Simulation summary

* Mg₃As₂O₈ [Cmce]: DFT-r2SCAN volume 10.7 Å³/atom
* SnC [P4̄m2]: DFT-r2SCAN density 6.074 g/cm³, mean distance to the nearest neighbour 2.030 Å, lattice constant a 2.929 Å, lattice constant c 16.66 Å, mean distance from the Sn site to its 2 nearest neighbours 2.248 Å
* Zr₄CoPt₃Ge₄ [Pm]: PET-OMat-S (machine-learned potential) energy of formation -0.92 eV/atom
* HfCoNi₄ [F4̄3m]: DFT-PBEsol volume 11.9 Å³/atom
* C₄H₉N₅ [C2/c], -1% (001) biaxial strain: rVV10 mean electron mass 3.94 m_e
* Ag₄SeF₂ [P2₁/m]: r²SCAN+D3(BJ) (remark: doubtful: it includes the strain energy of another functional's geometry) energy relative to the I4/mmm structure -125.5 meV/atom
* InSbSeTe₂ [R3m]: r²SCAN+D3(BJ) volume 30.1 Å³/atom
* Ca2ScMoO6 [C2/m]: DFT-r2SCAN (remark: doubtful) reflectance at 589 nm 13.28 %, refractive index at 589 nm 2.147, extinction coefficient at 589 nm 0.007, refractive index at 193 nm 2.370, extinction coefficient at 193 nm 0.573
* KAgHgS2 [C2/m]: DFT-HSE06 shortest distance from Hg to its first shell of neighbours 2.433 Å, longest distance from Hg to its first shell of neighbours 2.547 Å
* HfNb₄N₅ [C2/m]: DFT-r2SCAN density of states within about 0.2 eV of the Fermi level 0.356 states/eV per atom
* Hf₄VSSe₉ [P3m1], in the Hf₄ZrSSe₉ lattice: HSE06+D3(BJ) net moment 0.08 μB/atom
* MnIr₂Zn [Fm3̄m]: DFT (LDA) (remark: not the ground state) net moment 0.77 μB/atom